DFT results

Ag3Ca2Zn (space group Cm) by DFT-r2SCAN → formation energy -0.29 eV per atom
Al2Au7In (space group I4/mmm) by DFT-r2SCAN → formation energy -0.25 eV per atom
I6In2RbTb (space group R3) by r2SCAN+rVV10 → formation energy -1.15 eV per atom
HLiO10P3V (space group P2/c) by r2SCAN+U → formation energy -2.36 eV per atom